Simulation summary

LAK on r2SCAN geometries predicts that an O atom (neighbours Ga at 1.81 Å (which has 4 O), Zn at 1.98 Å (4 O), In at 2.10 Å (5 O); 3.25 Å from the defect) at an O vacancy (charge +1; the missing O was bonded to 2 In and 1 Ga; nearest metals Ga at 1.7 Å, In at 1.9 Å, In at 2.4 Å, Zn at 3.2 Å and Zn at 3.3 Å) in amorphous InGaZnO4 quenched at 3 K/ps (remark: not checked against measurements; a learned potential made the glass; this form is never the stable one in HSE06) has a ¹⁷O isotropic hyperfine coupling constant of -41.5 MHz, a smallest-magnitude principal value of the ¹⁷O hyperfine tensor of -30.5 MHz, an intermediate-magnitude ¹⁷O A-tensor principal component of -30.6 MHz and a principal ¹⁷O HFCC (largest in magnitude) of -63.4 MHz.